Calculated properties

According to HSE, tetragonal Zr4FeCo in I422, No. 97 has a theoretical band gap of 0.0 eV.
At the HSE level, orthorhombic TiRh5 in Cmmm, No. 65 (10 GPa) shows a theoretical band gap of 0.0 eV.
At the HSEsol level, hexagonal W6GeSi2 in P-62m, No. 189 (keeping the Ti6GeSi2 lattice) shows a theoretical band gap of 0.0 eV.
At the HSE level, trigonal InGa5Bi6 in P3m1, No. 156 (8 GPa) shows a theoretical band gap of 0.0 eV.
According to HSE, TaZrWSi6 in Fmm2 has a theoretical band gap of 0.0 eV.
At the TM level, rhombohedral Ti7TaC4 in R3m, No. 160 shows a theoretical band gap of 0.0 eV.
At the HSE level, trigonal Co2Ga2Ge in P-3m1, No. 164 shows a theoretical band gap of 0.0 eV.
According to revTPSS, cubic Sc4As3N in Pm-3m, No. 221 has a theoretical band gap of 0.0 eV.